- cubic La3P4Sc (space group Pm-3m): DFT (PBEsol) bulk modulus 80 GPa